| Compound | Symmetry | Method | Remark | Result |
|---|---|---|---|---|
| FeCo3 | Fm-3m | DFT-PBE | - | largest local moment 2.68 μ_B; saturation magnetization 2.05 T; magnitude of the spin polarization at the Fermi level 77 %; min(E_non-FM) − EFM 198 meV per magnetic atom |
| (S3Br3)(AsF6) | P1 | r²SCAN+D4 | - | magnetic moment per atom 0.0 μB per atom |
| Ar2NaSbF6 | Fm-3m | DFT-r2SCAN | - | theoretical density 3.34 g/cm³; energy above the lowest-energy combination of other phases 44 meV atom⁻¹; atomization energy per atom 3.04 eV per atom |
| BaI2 | P-62m | DFT-HSE06 | - | theoretical Eg 4.0 eV |
| AgRhF6 | P-1 | DFT-r2SCAN | - | magnetic moment per atom 0.2 μB per atom |
| Nb5Co9Ga3Ge2 | I-4m2 | DFT-r2SCAN | - | magnetic moment per atom 0.5 μB per atom |
| VOBr | R-3m | r²SCAN+U | the magnetic order is undecided | magnetic moment per atom 0.7 μB per atom |
| LuMgAu | P-62m | DFT-r2SCAN | - | theoretical density 10.19 g/cm³; energy above the lowest-energy combination of other phases -65 meV atom⁻¹; atomization energy per atom 3.86 eV per atom; D(EF) 0.63 per eV per atom |
| SrBi2Se4 | I-42d | r²SCAN+rVV10 | - | theoretical density 6.73 g/cm³; energy above the lowest-energy combination of other phases 52 meV atom⁻¹; atomization energy per atom 3.50 eV per atom |
| LuYN2 | P4/mmm | r²SCAN+rVV10 | - | formation energy -2.1 eV per atom |
| CsHgCl2F | I4/mcm | DFT-HSE06 | - | theoretical Eg 1.7 eV |
| UNi4Si | Cmmm | DFT-r2SCAN | - | magnetic moment per atom 0.0 μB per atom |
| NaBa2NbO4(O2) | Imm2 | DFT-r2SCAN | - | volume per atom 16 Å3/atom |
| LaBiOTe2 | R-3m | r²SCAN+rVV10 | - | volume per atom 29 Å3/atom |
| MnU2N3 | Immm | DFT-r2SCAN | - | magnetic moment per atom 0.3 μB per atom |
| KBeSi | P-6m2 | DFT-r2SCAN | - | modulus of elasticity in shear 14 GPa; modulus of elasticity 37 GPa |